Calculated properties

r2SCAN+rVV10 gives Si$_{Ga}$ (site 1 of 2) in AlGa$_3$P$_4$ (C222$_1$, orthorhombic) (substitution level 1/12) a calculated width of the largest electronic gap close to E$_F$ of 1.750 eV and a calculated energy gap between occupied and unoccupied states of 0.000 eV.
HSE06 predicts that Pb$_{Sc}$ (site 2 of 2) in GaSc$_2$Y$_2$N$_5$ (R3m, rhombohedral) (substitution level 1/6) has a calculated width of the largest electronic gap close to E$_F$ of 0.837 eV, a calculated energy gap between occupied and unoccupied states of 0.663 eV, a net μ$_{spin}$ per cell of 1 Bohr magnetons and a maximum spin magnetic moment on a single atom of 0.208 Bohr magnetons.
HSE06 gives neutral Na$_{Pd}$ in Pd$_6$LuNaO$_8$ (Pm-3, cubic) (32 atoms per supercell) a calculated width of the largest electronic gap close to E$_F$ of 0.654 eV and a calculated energy gap between occupied and unoccupied states of 0.000 eV.
MS-PBEl gives Cr substituting for Ga in rhombohedral LaGaO3 (R-3c) (1 in 8) a calculated width of the largest electronic gap close to E$_F$ of 3.191 eV and a calculated energy gap between occupied and unoccupied states of 3.191 eV. Measurements on undoped LaGaO3 (orthorhombic perovskite, Pnma) find a band gap of 4.4 eV.
GAM gives In substituting for Zn in ZnTiSiO5 (Cc) (1 in 4) a calculated width of the largest electronic gap close to E$_F$ of 2.770 eV and a calculated energy gap between occupied and unoccupied states of 0.125 eV.
r2SCANh gives neutral Vac$_{O}$ (next to 2 Ni and 1 Te) in NiTeO$_4$ (P-1, triclinic) (36 atoms per supercell) a calculated width of the largest electronic gap close to E$_F$ of 2.432 eV, a calculated energy gap between occupied and unoccupied states of 2.432 eV, a net μ$_{spin}$ per cell of 0.000 Bohr magnetons and a maximum spin magnetic moment on a single atom of 1.719 Bohr magnetons.
r2SCAN-L gives neutral Li$_{Zn}$ (3-fold site) in ZnLiBO$_3$ (P-1, triclinic) (48 atoms per supercell) a calculated width of the largest electronic gap close to E$_F$ of 4.022 eV and a calculated energy gap between occupied and unoccupied states of 0.000 eV.
evGW0@r2SCAN predicts that Br substituting for Cl in Ba4As2ClI (P2/m) (1 in 4) has a calculated width of the largest electronic gap close to E$_F$ of 2.053 eV and a calculated energy gap between occupied and unoccupied states of 2.053 eV.